DFT results

When ZrAg₃KSe₄ (P4̄3m, No. 215) (uniaxial [110] strain of +1.6%, laterally clamped) is calculated with HISS (remark: without LO-TO splitting), the ω_max(Γ) is 287 cm-1.
We ran DFT (PBEsol) on NiLaCa (I4mm, No. 107) (remark: without LO-TO splitting) and found that its ω_max(Γ) is 174 cm-1.
When CuPS₃ (P4₂/mnm, No. 136) (uniaxial [001] strain of +3.6%, laterally clamped) is calculated with DFT (r2SCAN) (remark: without LO-TO splitting), the ω_max(Γ) is 560 cm-1.
When GeSi5C2 (Amm2) (at 3 GPa) is calculated with GFN1-xTB (tight binding) (remark: without LO-TO splitting), the ω_max(Γ) is 542 cm-1.
We ran SevenNet-l3i5 (machine-learned potential) on MgZn4O5 (I4/m) (remark: without LO-TO splitting) and found that its ω_max(Γ) is 437 cm-1.
When BaTa2As2O11 (R-3m) (+2.4% biaxial strain in the (11-20) plane, other dimensions held) is calculated with DFT (PBEsol) (remark: without LO-TO splitting), the ω_max(Γ) is 1013 cm-1.
When PdIrBaO₆ (P312, No. 149) (under biaxial strain of -1.6% in the (0001) plane) is calculated with MACE-MPA-0 (machine-learned potential) (remark: without LO-TO splitting), the ω_max(Γ) is 618 cm-1.
We ran DFT (PBEsol) on Ba₂N₂F (C2/c, No. 15) (remark: without LO-TO splitting) and found that its ω_max(Γ) is 1333 cm-1.